Calculated properties

DFT (LDA) predicts that InGa3N4 in P-43m (remark: doubtful: it includes the strain energy of another functional's geometry) has a ΔE_mix vs. F-43m GaN and F-43m InN of 30.35 meV atom⁻¹.

GFN1-xTB (tight binding) gives In3GaN4 in P-43m a ΔE_mix vs. F-43m GaN and F-43m InN of -39.69 meV atom⁻¹.